r2SCAN meta-GGA gives GaCu2BaS4(100) (I-42m, no. 121) (9.5 Å film) (remark: doubtful: the cell's symmetry or starting geometry may have kept it from a lower structure) a distance between the film's outermost nuclei of 8.979 Å. HSE06 hybrid DFT predicts that ZnNa2PH(100) (P2_1/m, no. 11) (17.9 Å film) has a distance between the film's outermost nuclei of 16.55 Å and a shortest distance between two atoms of 1.735 Å. r2SCAN meta-GGA gives the (110) surface of Mg4ScZn5 (P4/mmm) (9.2 Å film) (remark: doubtful: the cells may differ in a second way, such as a distortion that only some of them made, so their differences needn't come from the stated change) a distance between the film's outermost nuclei of 7.430 Å. HSE06 hybrid DFT predicts that ZnCaPH(11-20) (P6_3mc, no. 186) (7.9 Å film) has a distance between the film's outermost nuclei of 6.180 Å and a shortest distance between two atoms of 1.655 Å. HSE06 hybrid DFT gives OsSr2H6(110) (Fm-3m, no. 225) (8.0 Å film) a distance between the film's outermost nuclei of 7.602 Å and a shortest distance between two atoms of 1.722 Å. r2SCAN meta-GGA predicts that the (100) surface of Mg5La2Sc (I4/mmm) (5.0 Å film) (remark: doubtful: the cells may differ in a second way, such as a distortion that only some of them made, so their differences needn't come from the stated change) has a distance between the film's outermost nuclei of 3.064 Å. r2SCAN meta-GGA predicts that NiSr2H5(100) (I4mm, no. 107) (10.3 Å film) has a distance between the film's outermost nuclei of 9.793 Å and a shortest distance between two atoms of 1.568 Å. r2SCAN meta-GGA predicts that NaHClBr(010) (Cm, no. 8) (6.6 Å film) has a distance between the film's outermost nuclei of 4.572 Å and a shortest distance between two atoms of 1.418 Å. r2SCAN meta-GGA predicts that PdLiH(110) (P4/mmm, no. 123) (21.4 Å film) has a distance between the film's outermost nuclei of 20.25 Å and a shortest distance between two atoms of 1.825 Å. HSE06 hybrid DFT predicts that NaHF2(001) (Pnnm, no. 58) (8.6 Å film) has a distance between the film's outermost nuclei of 6.893 Å and a shortest distance between two atoms of 1.131 Å. r2SCAN meta-GGA gives Sn3IrLa3Ge2(10-10) (P-62m, no. 189) (13.2 Å film) (remark: doubtful: the cells may differ in a second way, such as a distortion that only some of them made, so their differences needn't come from the stated change) a distance between the film's outermost nuclei of 11.80 Å.